Computed values

monoclinic HfO2 in P21/c, Zr on Hf's site next to a vacancy of O, charge -1, spin 1/2, on the O site with 4 Hf at a mean 2.20 Å, about C1 symmetry, nucleus: Hf with 6 O at 2.02 to 2.28 Å, 3.28 Å from the atom with the most spin by r²SCAN on HSE06 geometries → net spin on the atom (in its Voronoi cell) 0.063 electrons
4H-silicon carbide in P63mc, silicon-site beryllium neighboring silicon-site vanadium, 4H polytype, charge -2, spin 1/2, on the hexagonal site of Si and the quasi-cubic site of Si, about Cs symmetry, nucleus: Si with 4 C at 1.85 to 1.89 Å, 3.15 Å from the atom with the most spin, mean of 2 alike by DFT-HSE06 → net spin on the atom (in its Voronoi cell) 0.006 electrons, net s spin on the atom (in its PAW sphere) 0.002 electrons, net p spin on the atom (in its PAW sphere) 0.003 electrons